DFT results

SrAg$_2$GeS$_4$(001) slab (space group #23), 7.6-Å-thick slab by mBEEF → electron affinity (EA) 3.73 eV
MnSnSe$_4$ (space group #12), $\mathrm{V_{Se}}^{0}$ (next to 2 Mn and 1 Sn), 36-atom supercell by PBEsol+DMFT → largest local d moment surviving at long times in the paramagnet 3.734 μB, highest instantaneous on-site magnetic moment of the d electrons 3.874 μB
BaGa$_2$SiSe$_6$ (space group #1), $\mathrm{Si_{Se}}^{0}$ (site 4 of 6), 30-atom supercell by DFT (r2SCAN) → mean outward displacement of first-shell atoms from the defect site -0.108 Å, largest host-atom relaxation distance 0.275 Å
Ti2VSn (space group P4/mmm) by DFT (r2SCAN) (remark: doubtful: it includes the strain energy of another functional's geometry) → enthalpy of formation -0.24 eV atom⁻¹